- Ni-lizardite (Ni3Si2O5(OH)4): r2SCAN+U+rVV10 (remark: the magnetic order is undecided) largest site-resolved magnetic moment 1.71 Bohr magnetons, μ_0M_s 0.40 T, energetic preference for ferromagnetism over the lowest-lying alternative ordering 0.0 meV per magnetic atom
- orthorhombic Mo2MnB4 [Immm, #71]: DFT (r2SCAN) largest site-resolved magnetic moment 3.22 Bohr magnetons, μ_0M_s 0.00 T, absolute value of the spin polarization at EF 0.0 %, energetic preference for ferromagnetism over the lowest-lying alternative ordering -99 meV per magnetic atom
- monoclinic BaGdMo2O6 [P2_1, #4]: r2SCAN+U largest site-resolved magnetic moment 6.89 Bohr magnetons, μ_0M_s 0.53 T, energetic preference for ferromagnetism over the lowest-lying alternative ordering -46 meV per magnetic atom
- NaFe2O2N [Cc]: DFT (r2SCAN) largest site-resolved magnetic moment 3.39 Bohr magnetons, μ_0M_s 0.00 T, energetic preference for ferromagnetism over the lowest-lying alternative ordering -612 meV per magnetic atom